Q: What does effective-mass theory with HSE06 parameters and dopant level give for Ga-doped Si (1×10¹⁶ cm⁻³) under a strain of +0.35%?
A: The E_B is 45.7 meV.

Q: What does VASP (r²SCAN) give for Be-doped InP (1×10¹⁶ cm⁻³) under −0.4% strain?
A: The E_B is 36.8 meV, the root-mean-square radius is 2.78 nm and the carrier freezeout temperature (T_fo) is 94.2 K.

Q: What does VASP (r²SCAN) give for Mg-doped GaP (1.2×10¹⁶ cm⁻³) under +0.45% strain?
A: The E_B is 46.0 meV, the root-mean-square radius is 2.45 nm and the carrier freezeout temperature (T_fo) is 115 K.